DFT results

* Sc2Zr2O7 [Fd-3m]: r²SCAN+D3(BJ) shear modulus (Hill average) 87.73 GPa, Young's modulus (Hill average) 226.8 GPa, elastic constant C11 348.3 GPa, elastic constant C12 98.93 GPa, elastic constant C44 69.12 GPa
* Nb1 Se2, two-dimensional structure, uniaxial strain of +2% parallel to the shortest primitive vector, no Poisson relaxation: DFT (PBE) work function 5.57 eV
* triclinic As1 O5 V1 [P$\bar{1}$], (001)-plane biaxial strain: +2%: DFT-LDA (remark: doubtful) electron effective mass 4.91 electron masses
* tetragonal Br2 Cu1 Li1 [P$\bar{4}$m2], (001)-plane biaxial strain: +0.75%: PBE+D3(BJ) volume 21.9 Å³ per atom